{"compound": "UPtAl", "space_group": "P6̄2m, #189", "method": "r²SCAN", "field gradient's asymmetry (Al)": 0.28}
{"compound": "CoCr(BO3)2", "space_group": "R-3", "method": "r2SCAN+SOC", "magnetic anisotropy constant [MJ/m³]": 0.44, "magnetic anisotropy energy [meV per magnetic atom]": 0.23}
{"compound": "double perovskite LiNd₂OsO₆", "method": "r²SCAN", "field gradient Vzz (Os) [×10²¹ V/m²]": 3.13, "field gradient's asymmetry (Os)": 0.75}
{"compound": "rhombohedral barium bismuthate", "system": "fluorine-on-oxygen substitution, optimal growth conditions for forming the defect", "method": "r2SCAN with HSE06 band edges", "remark": "further charges may be stable", "formation energy with Fermi level at valence band top (charge +1) [eV]": 0.30}
{"compound": "TaMn₄Ni₁₅", "space_group": "P4/mmm, #123", "method": "r2SCAN+SOC", "magnetic anisotropy constant [MJ/m³]": -0.20, "magnetic anisotropy energy [meV per magnetic atom]": -0.020}
{"compound": "MgRhIrO6", "space_group": "P-31c", "method": "r²SCAN", "field gradient Vzz (Ir) [×10²¹ V/m²]": 13.4, "field gradient's asymmetry (Ir)": 0.00, "quadrupole coupling size (Ir) [MHz]": 265, "highest NQR line (Ir) [MHz]": 133}
{"compound": "CaB4O6F2", "space_group": "P-1", "system": "at 300 K", "method": "r²SCAN", "lattice thermal conductivity [W/(m K)]": 2.4, "isotopically pure lattice thermal conductivity [W/(m K)]": 2.5, "lattice thermal conductivity in 100 nm grains [W/(m K)]": 2.2, "lattice thermal diffusivity [mm²/s]": 1.2, "heat capacity weighted anharmonic linewidth percent of frequency": 2.5}
{"compound": "LaOsGeSi", "space_group": "P2₁/m, #11", "system": "recoil-free γ-ray resonance absorption by osmium-189", "method": "r²SCAN", "isomer shift against a source of ¹⁸⁹Ir (Os) [mm/s]": 0.04, "quadrupole coupling (Os) [mm/s]": -7.48, "field gradient Vzz (Os) [×10²¹ V/m²]": -10.5, "field gradient's asymmetry (Os)": 0.62}
{"compound": "PdPt₂F₉", "space_group": "C2, #5", "method": "r²SCAN", "electron density of states mass [m_e]": 2.2, "effective density of conduction states at 300 K [per cm³]": 8.2e+19, "distance to the next conduction band of its spin [eV]": 0.33, "distance to the conduction bottom of the other spin [eV]": 0.14, "hole mass [m_e]": 19, "hole density of states mass [m_e]": 9.4}
{"compound": "In4Sb2S9", "space_group": "P-3c1", "system": "holes", "method": "r2SCAN+SOC", "remark": "The undoped crystal's own electrons and holes change the coefficient by 10 μV/K or more up to 10¹⁸ per cm³ at 900 K, and the second set's often at heavier doping and lower temperature too. Those values hang on the gap, and on giving electrons and holes the same relaxation time. r2SCAN usually makes a gap too narrow. HSE06 gives these bands a gap of 1.43 eV", "highest power factor over relaxation time (300 K) [×10¹⁰ W/(m K² s)]": 21, "highest power factor over relaxation time (600 K) [×10¹⁰ W/(m K² s)]": 26, "highest power factor over relaxation time (900 K) [×10¹⁰ W/(m K² s)]": 26}
{"compound": "RbBaPO₄ (rubidium barium phosphate)", "space_group": "Pnma, #62", "system": "evaluated at temperature T = 300 K", "method": "r²SCAN", "heat capacity weighted anharmonic linewidth percent of frequency": 2.7}
{"compound": "CoAuSe₂", "space_group": "P6₃/mmc, #194", "system": "recoil-free γ-ray resonance absorption by gold-197", "method": "r²SCAN", "quadrupole splitting (Au) [mm/s]": -4.34, "field gradient Vzz (Au) [×10²¹ V/m²]": -40.9, "field gradient's asymmetry (Au)": 0.00}
{"compound": "Sr₆Fe(CN₂)₂N₃", "space_group": "P2₁2₁2, #18", "method": "r2SCAN shifted to the HSE06 gap", "onset of direct absorption at 10 per μm [eV]": 2.12}
{"compound": "BaMnPtO₆", "space_group": "P312, #149", "method": "r2SCAN shifted to the HSE06 gap", "refractive index at 589 nm": 1.46}
{"compound": "ScIrZn2", "space_group": "I4/mmm", "system": "193Ir Mössbauer spectrum", "method": "r²SCAN", "quadrupole splitting (Ir) [mm/s]": -0.24, "field gradient Vzz (Ir) [×10²¹ V/m²]": -1.58, "field gradient's asymmetry (Ir)": 0.00}
{"compound": "MgSi₂B₁₂", "space_group": "Pnma, #62", "system": "electrons as charge carriers", "method": "r2SCAN+SOC", "highest power factor over relaxation time (with a coefficient of at least 100 microvolt per K, 600 K) [×10¹⁰ W/(m K² s)]": 21}
{"compound": "VFeNiRh", "space_group": "Pmmm", "method": "r2SCAN+SOC", "orbital moments (spins along a, Fe) [μB]": 0.053, "orbital moments (spins along a, Rh) [μB]": 0.025, "orbital moments (spins along b, Fe) [μB]": 0.053}
{"compound": "Ag₂HgSnTe₂S₂", "space_group": "C2, #5", "system": "nitrogen-on-tellurium substitution", "method": "DD-RSH-CAM", "transition level above valence band (0/-1) [eV]": 0.10, "transition level below conduction band (0/-1) [eV]": 0.68}
{"compound": "body-centered tetragonal In(110) on a trigonal SiO₂(011̄1) substrate", "method": "r2SCAN+rVV10", "remark": "this method failed a lab check: work of separation", "work of separation [J/m²]": 0.48}
{"compound": "La₅Pb₃P", "space_group": "P6₃/mcm, #193", "system": "electrons as charge carriers", "method": "r2SCAN+SOC", "remark": "The undoped crystal's own electrons and holes change the coefficient by 10 μV/K or more up to 10²⁰ per cm³ at 300 K, up to 10²¹ at 600 K and up to 10²¹ at 900 K, and the second set's often at heavier doping and lower temperature too. Those values hang on the gap, and on giving electrons and holes the same relaxation time. r2SCAN can close a real gap", "highest power factor over relaxation time (300 K) [×10¹⁰ W/(m K² s)]": 11}
{"compound": "V₂Mo₃Cr₂", "space_group": "C2/m, #12", "method": "r2SCAN+SOC", "magnetic anisotropy energy [meV per magnetic atom]": 0.030}
{"compound": "EuThGe₂O₇", "space_group": "C2, #5", "method": "r²SCAN", "electrons per atom (filled shells, Eu 4f)": 6.9}
{"compound": "ZnInGaSeS3", "space_group": "P1", "method": "r²SCAN", "hole polaron mass [m_e]": 1.3}
{"compound": "Ni₂PdPt₂", "space_group": "C2/m, #12", "method": "r2SCAN+SOC", "orbital moments (spins along [0.51 0 1], Ni) [μB]": 0.018, "orbital moments (spins along [0.51 0 1], Pd) [μB]": 0.015, "orbital moments (spins along [0.51 0 1], Pt) [μB]": 0.109, "orbital moments (spins along b, Ni) [μB]": 0.030, "orbital moments (spins along b, Pd) [μB]": 0.002}
{"compound": "LiIrCl₆", "space_group": "C2, #5", "method": "r2SCAN+rVV10", "states at Fermi level with spin-orbit coupling [per eV per atom]": 0.16}
{"compound": "CaCuGeO₄·H₂O", "space_group": "P2₁/c, #14", "system": "evaluated at temperature T = 600 K", "method": "r²SCAN", "four phonon percent of heat carrying phonons scattering": 8}
{"compound": "SrTiO₃ (STO)", "space_group": "R3̄c, #167", "system": "titanium on the strontium site", "method": "DD-RSH-CAM", "remark": "further charges may be stable; By its imaginary polar vibration the perfect crystal would distort at 0 K, and these numbers are for the undistorted form", "transition level below conduction band (+2/+1) [eV]": 1.49}
{"compound": "LaAuZnGa₂", "space_group": "I4̄m2, #119", "method": "r²SCAN", "field gradient Vzz (Au) [×10²¹ V/m²]": -9.68, "field gradient's asymmetry (Au)": 0.00}
{"compound": "Sm3Au3Sb4", "space_group": "I-43d", "method": "r2SCAN+rVV10", "field gradient Vzz (Au) [×10²¹ V/m²]": 0.24, "field gradient's asymmetry (Au)": 0.00, "quadrupole coupling size (Au) [MHz]": 3.16, "highest NQR line (Au) [MHz]": 1.58}
{"compound": "WFeRhIr", "space_group": "I4̄m2, #119", "method": "r2SCAN+SOC", "orbital moments (spins along c, W) [μB]": 0.023, "orbital moments (spins along c, Rh) [μB]": -0.005, "orbital moments (spins along c, Ir) [μB]": 0.004, "orbital moments (spins along a, W) [μB]": -0.002}
{"compound": "In₃SbS₆", "space_group": "P2₁/m, #11", "method": "r2SCAN+SOC", "undoped Seebeck coefficient (second, 900 K) [μV/K]": -369}
{"compound": "Ba6SnNb4O18", "space_group": "R-3m", "system": "F on O's site, site 18h at 0.16 0.84 0.53, in the growth that favours it most", "method": "r2SCAN with HSE06 band edges", "remark": "further charges may be stable", "formation energy with Fermi level in mid gap [eV]": -0.43}